Calculated properties

triclinic BiAg2NaBrCl5 (P1) was studied in rVV10 (remark: doubtful: it includes the strain energy of another functional's geometry), where its alloy formation enthalpy from the R3 parent compounds NaAg2BiBr6 and NaAg2BiCl6 equals 1.678 meV per atom.